DFT results

Al2S3 (aluminum sulfide) (C2/m, No. 12), neutral Al-on-S antisite defect (Al_{S}) (site 3 of 3), 60-atom supercell | LDA (remark: doubtful) | net spin moment of the cell: 0.000 μB | largest spin moment on one atom: 0.000 μB